Calculated properties

Within GGA-PBEsol, PtAu₂Cu (Cmmm, #65) is found to have an average volume per atom of 15.2 Å3/atom.